crystal; space group; method; remark; ω_max(Γ) [cm⁻¹]
ZrNb5; P2/m, monoclinic; MACE-MPA-0 (machine-learned potential); without LO-TO splitting; 172